Calculated properties

crystal  space group  functional  layer-to-layer distance in the crystal [Å]  min. interlayer contact length [Å]
C13H10Ag3As2NO5  P-1  r2SCAN+rVV10  12.65  2.26
AuPS2  Cm  r2SCAN+rVV10  5.62  3.28